Calculated properties

Q: What does PW91 give for ScInAlN3 in I4mm?
A: The calculated band gap is 0.82 eV.

Task: estimate the optB88-vdW result for 2H-WTe2.
Answer: incompressibility 56 GPa